First-principles data

According to HSE06-D3(BJ)//r²SCAN+rVV10, the etch step (*Si)2(*SiCl)SiCl + ClF(g) → (*Si)2SiClF + *SiCl2 (ClF breaking the Si-Si dimer bond) on Si(100)-(2×1), with one Cl on each dimer atom (1.18 nm² cell) (remark: its k-points omit Γ, so the gap may be too wide; the molecule's second half may instead land elsewhere or escape) has a calculated E_gap (thin slab, incl. surface states, products adsorbed) of 2.04 eV.
At the HSE06-D3(BJ)//r²SCAN+rVV10 level, the reaction O-H* + SiH3Cl → O-SiH3* + HCl (first ligand exchange) on hydroxylated m-HfO₂(1̄11) with 2.3 terminal and 2.3 bridging OH per nm² (1.31 nm² cell) (remark: other bonds change too) shows a calculated HOMO–LUMO gap of the thin slab after reaction (including surface states, any gaseous by-product removed) of 5.78 eV, a vacuum-referenced highest occupied level of the reacted slab once any volatile product has desorbed of -7.55 eV and an E_LUMO of the reacted slab vs. vacuum (any gas-phase product removed) of -1.77 eV.
At the HSE06-D3(BJ)//r²SCAN+rVV10 level, the reaction Ti(NMe2)4 → Ti(NMe2)3* + NMe2* (dissociative adsorption) on bare β-Si3N4(0001) (1.50 nm² cell) shows a calculated initial band gap E_g of the thin slab with its surface states of 3.77 eV, a pre-reaction HOMO level of the slab relative to E_vac of -6.76 eV, a position of the initial slab's lowest empty electronic state relative to E_vac of -3.00 eV and a calculated band gap of the thin slab at the transition state (surface states included) of 1.72 eV.
At the HSE06-D3(BJ)//r²SCAN+rVV10 level, the reaction CH3* + H* → CH2* + H2(g) (elimination from an adsorbed fragment; the group's H leaves with the other site's H) at two bonded surface atoms (Si-CH3 and C-H) on otherwise hydrogen-covered (112̄0) face of 4H-SiC (1.07 nm² cell) (remark: its k-points omit Γ, so the gap may be too wide) shows a calculated initial band gap E_g of the thin slab with its surface states of 4.53 eV, a pre-reaction HOMO level of the slab relative to E_vac of -5.89 eV, a position of the initial slab's lowest empty electronic state relative to E_vac of -1.36 eV and a calculated band gap of the thin slab at the transition state (surface states included) of 2.59 eV.
According to HSE06-D3(BJ)//r²SCAN+rVV10, the reaction AlCl3(g) + NH2* → NH(AlCl2)* + HCl(g) (exchange with a surface group; the two bonds swap partners) at a surface Al atom on otherwise clean AlN(10-10) (a neighbouring N bears H, 1.23 nm² cell) (remark: its k-points omit Γ, so the gap may be too wide) has a calculated initial band gap E_g of the thin slab with its surface states of 3.99 eV, a pre-reaction HOMO level of the slab relative to E_vac of -6.09 eV, a position of the initial slab's lowest empty electronic state relative to E_vac of -2.10 eV, a calculated HOMO–LUMO gap of the thin slab after reaction (including surface states, any gaseous by-product removed) of 4.04 eV, a vacuum-referenced highest occupied level of the reacted slab once any volatile product has desorbed of -6.39 eV and an E_LUMO of the reacted slab vs. vacuum (any gas-phase product removed) of -2.35 eV.
According to HSE06-D3(BJ)//r²SCAN+rVV10, the reaction SiCl4 → SiCl3* + Cl* (dissociative adsorption) on unfunctionalized a-InGaZnO₄ (1.16 nm² cell) (remark: one patch of a glass that a learned potential made) has a calculated initial band gap E_g of the thin slab with its surface states of 2.99 eV, a pre-reaction HOMO level of the slab relative to E_vac of -8.03 eV, a position of the initial slab's lowest empty electronic state relative to E_vac of -5.04 eV and a calculated energy gap of the thin slab including surface states with the products bound to the surface of 2.82 eV.
At the HSE06-D3(BJ)//r²SCAN+rVV10 level, the reaction O-SiI3* + H2O → O-SiI2(OH)* + HI (co-reactant's ligand exchange; following O-H* + SiI4 → O-SiI3* + HI; the grafted Si is bonded to one O of the surface) on (101)-oriented alpha-cristobalite SiO₂ with a silanol number of 4.9 OH/nm2 (all single silanols) (1.63 nm² cell) shows a calculated initial band gap E_g of the thin slab with its surface states of 4.74 eV, a pre-reaction HOMO level of the slab relative to E_vac of -7.37 eV, a position of the initial slab's lowest empty electronic state relative to E_vac of -2.63 eV, a calculated band gap of the thin slab at the transition state (surface states included) of 3.50 eV, a calculated HOMO–LUMO gap of the thin slab after reaction (including surface states, any gaseous by-product removed) of 5.58 eV and a vacuum-referenced highest occupied level of the reacted slab once any volatile product has desorbed of -7.41 eV.
At the HSE06-D3(BJ)//r²SCAN+rVV10 level, the etch step *Ga + *OH + HBr(g) → *Ga-Br + H2O(g) (HBr turning OH into H2O) on hydroxylated β-Ga₂O₃(010) with 5.8 μ1-OH and 5.8 μ-OH per nm² (1.37 nm² cell) (remark: the saddle covers only a later part of the step) shows a calculated thin-slab band gap including surface states at the transition state of 3.42 eV.
According to HSE06-D3(BJ)//r²SCAN+rVV10, the etch step HF(g) → F (on 1 Ge) + H (on 1 O) (HF splitting its H-F bond, starting over Ge and O) on bare rutile GeO2(110) (1.07 nm² cell) (remark: sensitive to the slab's thickness) has a calculated energy gap E_g of the thin slab with its surface states prior to the reaction of 3.49 eV, an E_HOMO (slab, before reaction, vs. vacuum) of -9.17 eV, a lowest unoccupied orbital energy of the initial slab on the absolute vacuum scale of -5.68 eV and a calculated E_gap (thin slab, incl. surface states, products adsorbed) of 3.54 eV.
At the HSE06-D3(BJ)//r²SCAN+rVV10 level, the reaction SiH3* → SiH2* + H* (decomposition of an adsorbed fragment; the group's H moves to a surface C atom that is bonded to its site) at two bonded surface atoms (C-SiH3 and bare C) on otherwise hydrogen-terminated diamond (110) (1.07 nm² cell) (remark: its k-points omit Γ, so the gap may be too wide; the reference surface relaxed to a lower form) shows a calculated initial band gap E_g of the thin slab with its surface states of 2.94 eV, a pre-reaction HOMO level of the slab relative to E_vac of -4.35 eV, a position of the initial slab's lowest empty electronic state relative to E_vac of -1.41 eV, a calculated band gap of the thin slab at the transition state (surface states included) of 2.17 eV and a calculated energy gap of the thin slab including surface states with the products bound to the surface of 2.65 eV.
At the HSE06-D3(BJ)//r²SCAN+rVV10 level, the etch step (*Si)GeCl3 + *Si-Cl → *Si-*Si + GeCl4(g), where the two that stay were already bonded before the step (GeCl4 leaving, with a neighbour's Cl; once the site has reacted with 2 HCl) on chlorine-passivated Si₀.₅Ge₀.₅(100)-2×1 surface with a single Cl bonded to every dimer atom (at the Ge that starts bonded to Cl at 2.15, Cl at 2.15, Cl at 2.15 and Si at 2.43 Å, whose 2.43 Å bond breaks, 1.22 nm² cell) (remark: includes the strain of a crowded layer; its k-points omit Γ, so the gap may be too wide; one random arrangement of the alloy) shows a calculated energy gap E_g of the thin slab with its surface states prior to the reaction of 2.00 eV, an E_HOMO (slab, before reaction, vs. vacuum) of -6.61 eV, a lowest unoccupied orbital energy of the initial slab on the absolute vacuum scale of -4.61 eV and a calculated thin-slab band gap including surface states at the transition state of 0.68 eV.
According to HSE06-D3(BJ)//r²SCAN+rVV10, the etch step *AsH2 + *AsH → *As + AsH3(g) (AsH3 forming from AsH2 and a neighbouring AsH; once the site has reacted with 3 HF) on pristine GaAs(110) (1.35 nm² cell) (remark: its k-points omit Γ, so the gap may be too wide; the product's form varies between like surfaces; the reference surface relaxed to a lower form) has a calculated HOMO–LUMO gap of the thin slab after the step (including surface states, any gaseous product removed) of 2.10 eV, a vacuum-referenced energy of the slab's highest occupied state after reaction and desorption of any volatile product of -6.31 eV and an E_LUMO − E_vac of the slab (after the step, any gaseous product desorbed) of -4.20 eV.